[r2SCAN+rVV10] trigonal Cr3TeI7 (space group P3m1, trigonal): ΔHf = -0.60 eV/atom
[r2SCANh] rhombohedral TaAcRa2O6 (space group R3, rhombohedral): ΔHf = -3.18 eV/atom
[GGA-PBE] hexagonal YbCN3H3 (space group P63/m, hexagonal): ΔHf = -0.49 eV/atom
[GGA-PBE] hexagonal Re3K2As3 (space group P-6m2, hexagonal): ΔHf = -0.25 eV/atom
[r²SCAN] orthorhombic silver iodate (space group Pnma, orthorhombic): ΔHf = -0.30 eV/atom [experimental value: AgIO3 (Pca21): formation enthalpy -42.02 kcal/mol (298 K)]
[r2SCAN+rVV10] monoclinic MgNiO4H2 (space group P21/c, monoclinic): ΔHf = -1.51 eV/atom
[r2SCAN+rVV10] tetragonal Bi2LaO4Br (space group P4/mmm, tetragonal): ΔHf = -2.18 eV/atom
[r2SCAN+U] orthorhombic cobalt tetrafluoride (space group Cmce, orthorhombic): ΔHf = -1.60 eV/atom
[r²SCAN] orthorhombic GaScBa2S5 (space group Ima2, orthorhombic): ΔHf = -1.97 eV/atom
[r²SCAN] rhombohedral CrMgN2 (space group R-3m, rhombohedral): ΔHf = -0.84 eV/atom
[r²SCAN] tetragonal Co5Ta4As5 (space group I-4, tetragonal): ΔHf = -0.44 eV/atom
[r2SCAN+rVV10] orthorhombic cesium lead bromide: ΔHf = -1.48 eV/atom
[r2SCAN+U] monoclinic MoBe2LiO4 (space group P2/c, monoclinic): ΔHf = -2.43 eV/atom
[GGA-PBE] hexagonal Al2FeZr6 (space group P-62m, hexagonal): ΔHf = -0.31 eV/atom
[r²SCAN] monoclinic CrRbCl3 (space group C2/c, monoclinic): ΔHf = -1.78 eV/atom
[r2SCAN+rVV10] orthorhombic RbTe6 (space group Cmmm, orthorhombic): ΔHf = -0.23 eV/atom